| Crystal | System | Functional | Remark | Result |
|---|---|---|---|---|
| CH3 on the Ru(0001) surface at a hexafluoroacetylacetonate precoverage of 1.3 nm⁻² | 1.59 nm² cell, hfac: hexafluoroacetylacetonate | rev-vdW-DF2 | - | Bader charge on the adsorbate (net) -0.24 e; work function change upon adsorption, ΔΦ -0.09 eV; highest adsorbate normal-mode frequency (harmonic approximation) 2783 1/cm |
| C2H6/monoclinic HfO2(001) adsorption system, bare surface | associative (non-dissociative) adsorption at 0.95 nm⁻² | r2SCAN+rVV10 | the surface is metastable, as it has a lower form | Bader charge on the adsorbate (net, positive for electron loss) 0.02 e; change in vacuum level on adsorption -0.46 eV |
| SiH3SiH2 on the Rh(111) surface at a hexafluoroacetylacetonate precoverage of 1.3 nm⁻² | 1.57 nm² cell, hfac: hexafluoroacetylacetonate | rev-vdW-DF2 | - | Bader charge on the adsorbate (net) 0.87 e; work function change upon adsorption, ΔΦ -0.35 eV; highest adsorbate normal-mode frequency (harmonic approximation) 2184 1/cm |
| Pt(cyclo[C(CH2)CHCHCHCH])(CH3)3/Pt(111) | - | rev-vdW-DF2 | an adsorbate's ring lies on the surface, and has nearly left its metal | Bader charge on the adsorbate (net) 0.31 e; adsorption-induced work function change at a coverage of one adsorbate per 1.69 nm² -1.10 eV; highest adsorbate normal-mode frequency (harmonic approximation) 3078 1/cm |
| SiH2I2* on Si-terminated tetragonal WSi2(112) with Cl* preadsorbed at 8.0 nm⁻² | 1.24 nm² surface supercell | rev-vdW-DF2 | the surface itself rearranges; the layer rearranges into a lower form than its reference; the layer has a lower arrangement that the search missed; may include a further rebuilding of the surface | Bader charge on the adsorbate (net) 0.05 e; work function change upon adsorption, ΔΦ 0.03 eV; highest adsorbate normal-mode frequency (harmonic approximation) 2197 1/cm |
| atomic Cl adsorbed on RhSi(011) (MnP-type, indexed with b < a < c, Si termination) pre-dosed to 15.2 F per nm² | 1.58 nm² surface supercell | rev-vdW-DF2 | the surface itself rearranges; the layer rearranges into a lower form than its reference; an adsorbed state may be short-lived; the layer has a lower arrangement that the search missed; may include a further rebuilding of the surface; the layer is metastable | Bader charge on the adsorbate (net) -0.38 e; work function change upon adsorption, ΔΦ 0.03 eV; highest adsorbate normal-mode frequency (harmonic approximation) 255 1/cm |
| Ru/Si-terminated CsCl-type RuSi(110) precovered with 12.3 O per nm², with SiH2I adsorbed | 0.97 nm² surface supercell | rev-vdW-DF2 | the surface itself rearranges; the layer rearranges into a lower form than its reference; an adsorbed state may be short-lived; the layer has a lower arrangement that the search missed; the search may have missed a lower arrangement of the layer; may include a further rebuilding of the surface | Bader charge on the adsorbate (net) 0.13 e; work function change upon adsorption, ΔΦ 0.00 eV; highest adsorbate normal-mode frequency (harmonic approximation) 2144 1/cm |
| CF3CO adsorbed on Ir(111) with an N precoverage of 3.9 nm⁻² | 1.03 nm² surface supercell | rev-vdW-DF2 | - | Bader charge on the adsorbate (net) -0.33 e; work function change upon adsorption, ΔΦ 0.15 eV; highest adsorbate normal-mode frequency (harmonic approximation) 1409 1/cm |
| MoO2(acac)2 adsorbed on Mo(110) precovered with 9.1 NH per nm² | 1.75 nm² cell, acac: acetylacetonate | rev-vdW-DF2 | the layer rearranges into a higher form than its reference, and a lower one may exist; the layer has a lower arrangement that the search missed | Bader charge on the adsorbate (net) -2.55 e; work function change upon adsorption, ΔΦ -0.09 eV; highest adsorbate normal-mode frequency (harmonic approximation) 3098 1/cm |
| ScCp2Cl adsorbed on Al/Sc-terminated Al3Sc(111) precovered with 10.3 H per nm² | 2.03 nm² surface supercell | rev-vdW-DF2 | - | Bader charge on the adsorbate (net) -0.09 e; work function change upon adsorption, ΔΦ -0.22 eV; highest adsorbate normal-mode frequency (harmonic approximation) 3152 1/cm |